DFT results

compound & symmetry & case & functional & remark & result \\
\hline
Mn$_2$ZrSe$_4$ & P$\bar{1}$, #2 & - & PBEsol+DMFT & - & largest long-lived d-shell local moment in the paramagnetic state 4.442 μB; largest instantaneous d-shell moment m$_{inst}$ 4.490 μB \\
CsNiI3 & P63/mmc & (10-10) surface, 20.5 Å film & PBEsol+DMFT & not the ground state & largest long-lived d-shell local moment in the paramagnetic state 1.884 μB; largest instantaneous d-shell moment m$_{inst}$ 1.918 μB \\
Co$_5$Ni$_2$ & C2/m, #12 & (001) slab, 5.4 Å slab & PBEsol+DMFT & - & largest long-lived d-shell local moment in the paramagnetic state 1.614 μB; largest instantaneous d-shell moment m$_{inst}$ 1.879 μB; quasiparticle mass renormalisation 3.951 \\
Mg2ZrFeRh4 & P4/mmm & - & PBEsol+DMFT & - & largest long-lived d-shell local moment in the paramagnetic state 2.966 μB; largest instantaneous d-shell moment m$_{inst}$ 3.091 μB \\
Fe$_2$PtNi & R$\bar{3}$m, #166 & - & PBEsol+DMFT & - & largest long-lived d-shell local moment in the paramagnetic state 2.339 μB; largest instantaneous d-shell moment m$_{inst}$ 2.649 μB \\
SrMnSb$_2$ & P4/nmm, #129 & (101) slab, 12.2 Å slab & PBEsol+DMFT & not the ground state & largest long-lived d-shell local moment in the paramagnetic state 3.379 μB; largest instantaneous d-shell moment m$_{inst}$ 3.546 μB \\
MnCo4In & F-43m & neutral Co-on-Mn antisite, 24-atom cell & PBEsol+DMFT & - & largest long-lived d-shell local moment in the paramagnetic state 3.720 μB; largest instantaneous d-shell moment m$_{inst}$ 3.845 μB \\
Rh$_2$In$_3$ & P$\bar{3}$m1, #164 & - & PBEsol+DMFT & - & largest long-lived d-shell local moment in the paramagnetic state 0.062 μB; largest instantaneous d-shell moment m$_{inst}$ 1.133 μB; quasiparticle mass renormalisation 1.083 \\
Cr$_3$N & P6$_3$22, #182 & - & PBEsol+DMFT & - & largest long-lived d-shell local moment in the paramagnetic state 0.380 μB; largest instantaneous d-shell moment m$_{inst}$ 2.063 μB; quasiparticle mass renormalisation 1.489 \\
Sc$_2$NbZn & P4/mmm, #123 & - & PBEsol+DMFT & - & largest long-lived d-shell local moment in the paramagnetic state 0.144 μB; largest instantaneous d-shell moment m$_{inst}$ 1.802 μB; quasiparticle mass renormalisation 1.053 \\
La$_3$Pt$_2$NiIn$_3$ & P$\bar{6}$2m, #189 & - & PBEsol+DMFT & - & largest long-lived d-shell local moment in the paramagnetic state 0.092 μB; largest instantaneous d-shell moment m$_{inst}$ 1.000 μB; quasiparticle mass renormalisation 1.074 \\
FeCo$_9$ & P$\bar{6}$m2, #187 & Ni on the Co site (site 5 of 5), with 11.1% nickel & PBEsol+DMFT & - & largest long-lived d-shell local moment in the paramagnetic state 1.792 μB; largest instantaneous d-shell moment m$_{inst}$ 2.389 μB \\